* La2BiSb in R-3m: r2SCAN+rVV10 (remark: metallic, and in good metals electrons carry most of the heat) ratio of bulk to shear moduli (K/G) 1.73, compressional wave velocity 3.71 km s⁻¹, transverse acoustic velocity 2.12 km s⁻¹, Debye-averaged speed of sound 2.36 km s⁻¹, TD 213 K, κ_min 0.41 W m⁻¹ K⁻¹
* Cr2CoB2 in P4/mbm: r²SCAN absorptive part of the interband relative permittivity at 3 eV 18, absorptive part of the interband relative permittivity at 5 eV 10
* SnIrS in P21/c: r²SCAN effective electron mass in the b direction 0.36 m_0, electron effective mass at 2° from the normal to the ab plane 0.74 m_0, effective mass of electrons at an angle of 2° to the crystallographic a axis 1.5 m_0
* SrMg2 in Fd-3m: r²SCAN R(450 nm) 48 %, R(550 nm) 77 %, R(633 nm) 81 %, R(650 nm) 81 %